DFT results

- SnPbSTe (R3m), in the unit cell of HgPbSTe: LDA density of states within about 0.2 eV of the Fermi level 0.238 states/eV per atom, mean Fermi velocity 3.348 10⁵ m/s
- Pd4GeSi3 (Pm): r2SCAN density of states within about 0.2 eV of the Fermi level 0.278 states/eV per atom
- PbSi2Ge3 (P3m1), biaxial ε∥ = +1.5%, (0001) plane: PBEsol density of states within about 0.2 eV of the Fermi level 0.141 states/eV per atom
- CsCl-type CoGa: RPBE density of states within about 0.2 eV of the Fermi level 0.643 states/eV per atom, mean Fermi velocity 2.576 10⁵ m/s
- InGa3PSb3 (R3m), in the unit cell of InGa3AsSb3: PBE (remark: doubtful) density of states within about 0.2 eV of the Fermi level 0.032 states/eV per atom
- VSbCl (P3m1), in the unit cell of TaSbCl: PBE+D3(BJ) (remark: doubtful) density of states within about 0.2 eV of the Fermi level 0.496 states/eV per atom, spin polarisation near the Fermi level -1.90 %
- Li2AgPb (F-43m): rev-vdW-DF2 density of states within about 0.2 eV of the Fermi level 0.269 states/eV per atom, mean Fermi velocity 10.37 10⁵ m/s, shear modulus (Hill average) 15.66 GPa, Young's modulus (Hill average) 41.49 GPa, elastic constant C11 45.65 GPa, elastic constant C12 36.28 GPa
- silicon carbide (I-4m2): GFN1-xTB (tight binding) density of states within about 0.2 eV of the Fermi level 0.319 states/eV per atom
- FeCo2Ni (P4/mmm): PBEsol density of states within about 0.2 eV of the Fermi level 0.929 states/eV per atom, mean Fermi velocity 3.259 10⁵ m/s, spin polarisation near the Fermi level -56.32 %, largest spin moment on one atom 2.602 μB, Drude plasma energy (mean over directions) 6.231 eV, Drude plasma energy (in the basal plane) 6.177 eV
- BiRuO3 (R3c), strained +4.5% in shear between [0001] and [1-100]: LAK density of states within about 0.2 eV of the Fermi level 0.616 states/eV per atom
- ScTaMnCo (P4mm): PBEsol (remark: doubtful) density of states within about 0.2 eV of the Fermi level 0.510 states/eV per atom
- VPd2Pb (Fm-3m): PBE (remark: not the ground state; doubtful) density of states within about 0.2 eV of the Fermi level 1.043 states/eV per atom, mean Fermi velocity 2.861 10⁵ m/s, largest spin moment on one atom 2.149 μB
- Sr2NbTiO6 (P4/mmm), biaxial ε∥ = -1.5%, (001) plane: PBE density of states within about 0.2 eV of the Fermi level 0.185 states/eV per atom
- Zr2NbN3 (P-3m1): PBE density of states within about 0.2 eV of the Fermi level 0.369 states/eV per atom
- L12 Pt3Fe: LDA (remark: not the ground state) density of states within about 0.2 eV of the Fermi level 1.279 states/eV per atom, mean Fermi velocity 2.889 10⁵ m/s, spin polarisation near the Fermi level -38.52 %, largest spin moment on one atom 3.163 μB [measured: ordered moment 3.3 μB (Cu3Au type, for Fe, atomically ordered, neutron diffraction)]
- CrNbMo2C2 (P3m1), in the unit cell of TaNbMo2C2: PBEsol density of states within about 0.2 eV of the Fermi level 0.606 states/eV per atom, Drude plasma energy (mean over directions) 4.306 eV, Drude plasma energy (in the basal plane) 4.479 eV, Drude plasma energy (along c) 3.938 eV, resistivity times mean free path, ρλ (mean over directions) 11.11 10⁻¹⁶ Ω m², resistivity times mean free path, ρλ (in the basal plane) 9.706 10⁻¹⁶ Ω m²
- BaAl2SnO6 (P4/mmm), at p = 4 GPa: PBEsol (remark: doubtful) density of states within about 0.2 eV of the Fermi level 0.154 states/eV per atom
- Li2MgSn (P4/mmm): PBE density of states within about 0.2 eV of the Fermi level 0.268 states/eV per atom, shear modulus (Hill average) 20.25 GPa, Young's modulus (Hill average) 50.29 GPa, elastic constant C11 74.43 GPa, elastic constant C12 -2.94 GPa, elastic constant C13 28.29 GPa
- Hg2STe (R3m): LDA density of states within about 0.2 eV of the Fermi level 0.074 states/eV per atom
- Zn2Al3 (C2/m): LAK density of states within about 0.2 eV of the Fermi level 0.330 states/eV per atom
- Cr3NiAs4 (P-3m1): LAK density of states within about 0.2 eV of the Fermi level 0.264 states/eV per atom, spin polarisation near the Fermi level 73.32 %, largest spin moment on one atom 3.343 μB
- AlInB2Sb4 (P222): LDA density of states within about 0.2 eV of the Fermi level 0.388 states/eV per atom
- MoAg (P4/mmm), biaxial ε∥ = +1.2%, (001) plane: LDA density of states within about 0.2 eV of the Fermi level 0.671 states/eV per atom, mean Fermi velocity 6.042 10⁵ m/s, mean in-plane stress, positive in tension 4.565 GPa
- HfReSe4 (P2/m), at p = 4 GPa: LDA density of states within about 0.2 eV of the Fermi level 0.483 states/eV per atom
- HfTiSiGe (Pmmm): PBEsol density of states within about 0.2 eV of the Fermi level 0.527 states/eV per atom
- CoAg2Al (P3m1): PW91 density of states within about 0.2 eV of the Fermi level 0.625 states/eV per atom, mean Fermi velocity 4.026 10⁵ m/s, spin polarisation near the Fermi level -36.04 %
- WMoCo2Al4 (Pmm2), biaxial ε∥ = +1%, (001) plane: PBE (remark: not the ground state) density of states within about 0.2 eV of the Fermi level 0.828 states/eV per atom, spin polarisation near the Fermi level 4.51 %, largest spin moment on one atom 1.052 μB, energy relative to the unstrained cell 2.219 meV/atom, mean in-plane stress, positive in tension 2.421 GPa
- TiWN2 (R-3m): PBEsol density of states within about 0.2 eV of the Fermi level 0.520 states/eV per atom, mean Fermi velocity 6.094 10⁵ m/s
- SnSi2 (P-3m1), in the unit cell of GeSi2: PBE density of states within about 0.2 eV of the Fermi level 0.065 states/eV per atom, shear modulus (Hill average) 34.06 GPa, Young's modulus (Hill average) 93.40 GPa, elastic constant C11 173.7 GPa, elastic constant C12 101.7 GPa, elastic constant C13 83.53 GPa
- MnPtGa (F-43m), in the unit cell of MnPtSb: r2SCAN density of states within about 0.2 eV of the Fermi level 0.622 states/eV per atom, mean Fermi velocity 5.701 10⁵ m/s, spin polarisation near the Fermi level -34.35 %, largest spin moment on one atom 4.241 μB
- PdNiSi2 (Pmn2_1): LDA (remark: doubtful) density of states within about 0.2 eV of the Fermi level 0.240 states/eV per atom
- HfTiC2 (Pmmn): r2SCAN density of states within about 0.2 eV of the Fermi level 0.129 states/eV per atom